1. otherwise uncovered silicon (001) surface with 2×1 periodicity, reaction CH3* + H* → CH4(g) (recombinative desorption) at neighbouring atoms of two dimers in one row (Si-CH3 and Ge-H), 2.36 nm² supercell: transition-state theory on r2SCAN+rVV10 (remark: this method missed its lab check on barriers) lg(k/s⁻¹) at 400 °C -5.8, lg(k/s⁻¹) at 600 °C -1.5, lg(k/s⁻¹) at 800 °C 1.3, lg(k/s⁻¹) at 1000 °C 3.1
2. clean silicon (001) surface with a 2×1 reconstruction, reaction NH3(g) → NH2* + H* (dissociative adsorption) at neighbouring atoms of two dimers in one row (bare Si and bare Si), 2.36 nm² supercell: transition-state theory on rev-vdW-DF2//r2SCAN+rVV10 (remark: r2SCAN+rVV10 missed its lab check on barriers; the path was followed in a higher electronic state) log10 of the rate constant in s⁻¹ from the adsorbed state at 1000 °C 9.3
3. 4H-SiC(11-20) that is otherwise covered with H, reaction Br* + H* → HBr(g) (recombinative desorption) at two bonded surface atoms (Si-Br and C-H), 1.07 nm² supercell: transition-state theory on ωB97M-V//r2SCAN+rVV10 (remark: r2SCAN+rVV10 missed its lab check on barriers; the products lie above the transition state; the saddle may be that of another motion) lg(k/s⁻¹) at 1100 °C 1.5, lg(k/s⁻¹) at 1350 °C 3.6, lg(k/s⁻¹) at 1600 °C 5.1
4. α-cristobalite SiO2(101) with 4.9 single silanols per nm², reaction O-SiH2(NEt2)* → O-SiH3* + EtN=CHMe (β-hydride elimination; following O-H* + SiH2(NEt2)2 → O-SiH2(NEt2)* + HNEt2; the grafted Si is bonded to one O of the surface), 1.63 nm² cell: transition-state theory on ωB97M-V//r2SCAN+rVV10 with a CCSD(T) cluster correction (remark: not checked against measurements; a lower path may exist) lg(k/s⁻¹) at 100 °C -26.2, lg(k/s⁻¹) at 200 °C -18.0, lg(k/s⁻¹) at 300 °C -12.6, lg(k/s⁻¹) at 400 °C -8.9
5. clean Si(001)-2×1 whose outermost atomic layer is Ge, reaction C (adatom) + Ge (top layer) → C (top layer) + Ge (adatom) (an adatom's exchange into the top layer), 2.36 nm² supercell: transition-state theory on rev-vdW-DF2//r2SCAN+rVV10 (remark: not checked against measurements) lg(k/s⁻¹) at 400 °C 6.4, lg(k/s⁻¹) at 600 °C 7.9, lg(k/s⁻¹) at 800 °C 8.8, lg(k/s⁻¹) at 1000 °C 9.4
6. hydroxylated alpha-Al2O3 (0001) surface with 15.3 bridging OH groups per square nanometre, reaction O-HfCl3* + H2O → O-HfCl2(OH)* + HCl (co-reactant's ligand exchange; following O-H* + HfCl4 → O-HfCl3* + HCl; the grafted Hf is bonded to one O and two OH of the surface), 1.37 nm² supercell: transition-state theory on RPBE//r2SCAN+rVV10 (remark: r2SCAN+rVV10 missed its lab check on barriers; the products lie above the transition state) log10 of the rate constant in s⁻¹ from the adsorbed state at 300 °C 9.1, log10 of the rate constant in s⁻¹ from the adsorbed state at 400 °C 9.8
7. otherwise clean Ge(001)-2×1, strained by −1.5% in its plane, reaction H* + H* → H2(g) (recombinative desorption) at the two atoms of one dimer (Ge-H and Ge-H), 2.48 nm² cell: transition-state theory on RPBE//r2SCAN+rVV10 (remark: r2SCAN+rVV10 missed its lab check on barriers; a higher saddle may lie on the way; other bonds change too; the surface rearranged as it relaxed) lg(k/s⁻¹) at 300 °C -1.0, lg(k/s⁻¹) at 400 °C 1.2, lg(k/s⁻¹) at 500 °C 2.8
8. (110) surface of tungsten carrying 3.5 Cl per nm² on the terrace, etch step *WCl3 + *Cl → WCl4(g) (the W is an adatom, and takes Cl from the terrace), 1.13 nm² supercell: transition-state theory on rev-vdW-DF2//r2SCAN+rVV10 (remark: not checked against measurements; a higher saddle may lie on the way; the products lie above the transition state) log10[k(25 °C)/s⁻¹] for crossing the barrier 3.6, log10[k(250 °C)/s⁻¹] for crossing the barrier 7.7, log10[k(600 °C)/s⁻¹] for crossing the barrier 9.8